DFT results

diamond cubic elemental silicon, interstitial F next to substitutional Se, lowest-energy configuration for each charge state by DFT-HSE06 (remark: it may have changed its form) -> strain-induced change in formation energy of the defect in charge state +1 with the Fermi level at the valence band maximum, most favourable orientation, (001) biaxial strain of -2% 296 meV, strain-induced change in formation energy of the defect in charge state +1 with the Fermi level at the valence band maximum, most favourable orientation, (001) biaxial strain of +2% -131 meV, formation enthalpy change of the defect in charge state +1 with uniaxial loading along [110] to +1% strain, preferred orientation, Fermi energy at the valence-band edge -96 meV